Calculated properties

Be2Zn4S2TeSe3 (C2) by vdW-DF3-opt1 (remark: doubtful: it includes the strain energy of another functional's geometry) -> alloy formation enthalpy from the Imm2 parent compounds BeZn₂SSe₂ and BeZn₂STe₂ 7.332 meV per atom
BeZn2STeSe (C2) by vdW-DF3-opt1 (remark: doubtful: it includes the strain energy of another functional's geometry) -> alloy formation enthalpy from the Imm2 parent compounds BeZn₂SSe₂ and BeZn₂STe₂ 8.388 meV per atom